Simulation summary

Ag2Ga2SSe3 in P3m1, lattice parameters set to In2Ga2SSe3 values by PBE+D3(BJ) → DOS within ~0.2 eV of EF 0.434 states/eV per atom
RuIr in P4/mmm by DFT (r2SCAN) → DOS within ~0.2 eV of EF 0.842 states/eV per atom, average Fermi velocity 7.244 10⁵ m/s
GaGe2ScSe5 in P3m1 by rVV10 (remark: doubtful) → DOS within ~0.2 eV of EF 0.113 states/eV per atom
ordered Sn0.5Ge0.5 in R3m, +3% biaxial strain parallel to (0001), zero out-of-plane strain by RPBE → DOS within ~0.2 eV of EF 0.167 states/eV per atom